{"formula": "CCCCC adsorbate on Al/Cu-terminated η2-CuAl(001) slab (axes b < c < a)", "xc": "RPBE//rev-vdW-DF2", "remark": "the same calculation in rev-vdW-DF2 missed its lab check", "ΔE_f [CH4(g)/H2(g) reference] [eV]": 10.55}
{"formula": "low quartz (SiO2)", "case": "copper interstitial neighboring a substitutional carbon impurity at the oxygen site, most stable geometry for each charge state", "xc": "r²SCAN", "remark": "the spin is unsure; the supercell may bias an open shell's anisotropy; not checked against measurements", "lowest principal value of the force dipole tensor at defect charge q = +1, Fermi level at the top of the valence band (positive when it dilates the crystal) [eV]": 1.9, "middle principal elastic dipole moment at charge +1, Fermi level at VBM (sign convention: positive expands the crystal) [eV]": 2.2, "most positive principal value of the elastic dipole tensor for charge state +1, Fermi level pinned at the VBM (positive for an expansive defect) [eV]": 8.0}
{"formula": "an α-In2Se3-type monolayer of GaInS2Se (S-Ga-Se-In-S from the bottom)", "case": "the polar form is the one with its fourfold metal below, uniform polarization reversal at fixed lattice, starting with the fourfold metal below and sixfold above, s is the path length over all atoms", "xc": "r2SCAN+rVV10", "remark": "not checked against measurements", "energy relative to the starting structure at path length s = 4.38 Å [meV per 5-atom cell]": 420.1}
{"formula": "the first transition state in the aqueous cleavage of the Si-H bond of SiH2(SiH3)-H (a cluster model of silicon) by OH⁻ with N(CH3)4⁺", "case": "3 further explicit waters, etchant at 1 mol/L, its parts already together, associative path; at this point: Si-O forms", "xc": "B3LYP-D4/C-PCM", "distance between the central Si and the leaving H [Å]": 1.482, "magnitude of the imaginary vibrational frequency [cm-1]": 98, "internuclear distance of the nascent Si–O bond [Å]": 2.342, "angle between the incoming and leaving groups at the reaction center [deg]": 80}
{"formula": "gaseous AsMe2", "case": "name: dimethylarsenic", "xc": "G0W0@ωB97X-D3(BJ)//ωB97X-D3(BJ)", "remark": "not checked against measurements", "BE of occupied level 7 (levels counted from the highest, degeneracies grouped) [eV]": 17.2, "BE of occupied level 8 (levels counted from the highest, degeneracies grouped) [eV]": 18.2, "BE of occupied level 9 (levels counted from the highest, degeneracies grouped) [eV]": 22.3, "BE of occupied level 10 (levels counted from the highest, degeneracies grouped) [eV]": 23.3}
{"formula": "solid CaO", "sg": "Fm-3m", "case": "etch reaction CaO(s) + 2 HCl(g) + CO(g) → CaCl2(CO)(g) + H2O(g)", "xc": "rev-vdW-DF2//r2SCAN+rVV10", "remark": "only r2SCAN+rVV10 has a lab check's verdict", "net reaction energy per atom removed [eV]": 0.54}
{"formula": "ferroelectric LiNbO3", "sg": "R3c", "case": "Au on Li's site", "xc": "DD-RSH-CAM", "distance between Au and its nearest neighbor O in the +4 charge state [Å]": 1.95, "magnitude of the Au displacement from its lattice site for defect charge +4 [Å]": 0.26, "distance between Au and its nearest neighbor O in the +2 charge state [Å]": 1.99, "magnitude of the Au displacement from its lattice site for defect charge +2 [Å]": 0.16, "distance between Au and its nearest neighbor O in the 0 charge state [Å]": 2.20, "magnitude of the Au displacement from its lattice site for defect charge 0 [Å]": 0.64}
{"formula": "monoclinic HfO2", "case": "oxygen monovacancy neighboring a substitutional tungsten impurity at the hafnium site, charge -2, spin 1, on the O site with 3 Hf at a mean 2.08 Å, about C1 symmetry, nucleus: O with 3 Hf at 2.08 to 2.22 Å and 1 W at 2.18 Å, 2.18 Å from the atom with the most spin", "xc": "r2SCAN on HSE06 geometries", "remark": "the ground state is unsure; in a test radical the isotropic part was over 25% off the all-electron value", "isotropic ¹⁷O HFCC [MHz]": -2.92, "anisotropic ¹⁷O hyperfine coupling constant b (A∥ = a + 2b) [MHz]": -3.04}
{"formula": "amorphous InGaZnO4 (cooled at 270 K/ps)", "case": "Ga atom (neighbours O at 1.83, 1.85, 1.85 and 1.87 Å; nearest metal Ga at 3.02 Å; 2.35 Å from the defect) at interstitial H (charge +1; as a hydroxyl; nearest metals Ga at 2.4 Å, Zn at 2.5 Å, Ga at 3.2 Å, Ga at 3.3 Å and In at 3.4 Å)", "xc": "HSE06 on r2SCAN geometries", "remark": "such values missed their lab check; a learned potential made the glass", "⁷¹Ga C_Q [MHz]": -13.5, "quadrupolar asymmetry parameter η_Q": 0.78}
{"formula": "amorphous Ga-Zn oxide (Ga:Zn = 1:1)", "case": "O atom (bonded to 2 Ga and 1 Zn; 2.99 Å from the defect) at an O vacancy with one H 2.2 Å away (charge -1; as H on metal; the missing O was bonded to 1 Ga and 3 Zn; the metals nearest to the vacant site are Ga at 1.5 Å, Zn at 1.7 Å, Zn at 1.8 Å, Zn at 2.0 Å and Ga at 3.3 Å)", "xc": "LAK on r2SCAN geometries", "remark": "such values missed their lab check; a learned potential made the glass; metals trap two of the electrons", "C_Q (e²qQ/h) of ¹⁷O [MHz]": 3.99}
{"formula": "the aqueous cleavage of the Ti-O bond of TiF3-OSi(OH)3 (a cluster model of a silicate of Ti) by HF with H3O⁺", "case": "3 further explicit waters, etchant at 1 mol/L, its parts already together, a path on which the metal first binds the new group", "xc": "ωB97M-V/SMD//B3LYP-D4", "remark": "this method missed its lab check; includes the metal's uptake of water; the metal may hold too few waters; forms with a further bridge, which can be much lower, were left out", "product-complex free energy at 25 °C, referenced to the free reactants [kJ mol⁻¹]": -38.8}
{"formula": "C1 Ti1", "sg": "Fm-3m", "case": "sulfur interstitial, S kicks out one C and occupies its site, S2 partial pressure of 1 bar, neglecting compound formation", "xc": "RPBE on rescaled r2SCAN geometries", "remark": "not checked against measurements; the lowest interstitial has a host atom off its site, which may take a high barrier to reach; in the undisturbed crystal it would dissolve less, bind to vacancies much more strongly and perhaps move faster", "log₁₀ solubility of S (S/host atomic ratio) at 100 °C": -39.3, "log₁₀ solubility of S (S/host atomic ratio) at 400 °C": -23.6, "log₁₀ solubility of S (S/host atomic ratio) at 800 °C": -16.2}